compound  space group  system  method  remark  result
Fe4GaAl3  Pmmm  Os substituting for Fe (next to 8 Al), 1 in 16  optB88-vdW  -  DOS near E_F (about ±0.4 eV) 1.089 states/eV per atom; spin polarization around the Fermi energy -52.25 %; cell spin magnetic moment 10.04 μB; largest on-site spin moment 0.962 μB
intermetallic Zr₂PdAl₃  P6₃/mmc  Au_Pd defect, site fraction 1/6  HISS  -  DOS near E_F (about ±0.4 eV) 0.606 states/eV per atom
intermetallic ZrRhSn  P6̄2c  Ag_Rh defect (9-fold site), site fraction 1/12  r2SCAN+SOC  -  DOS near E_F (about ±0.4 eV) 0.376 states/eV per atom
cobalt gallium boride Co₂₁Ga₂B₆  Fm3̄m  -  HSE06 hybrid DFT  doubtful: the cells may be in different spin or electronic states, so their differences needn't come from the stated change  DOS near E_F (about ±0.4 eV) 0.324 states/eV per atom; spin polarization around the Fermi energy -32.68 %; largest on-site spin moment 2.296 μB
intermetallic Ba₂AgCu  R3m  -  r2SCAN+SOC  -  DOS near E_F (about ±0.4 eV) 0.748 states/eV per atom
Ti4Fe3Ni  Pmmm  -  r2SCAN meta-GGA  -  DOS near E_F (about ±0.4 eV) 0.717 states/eV per atom
BaMg2Ag2Ga2  R-3m  In substituting for Ga, 1 in 8  r2SCAN+D3(BJ)  -  DOS near E_F (about ±0.4 eV) 0.493 states/eV per atom
AgSr₂GeSi₂  Fmmm  -  DFT-LDA  -  DOS near E_F (about ±0.4 eV) 0.254 states/eV per atom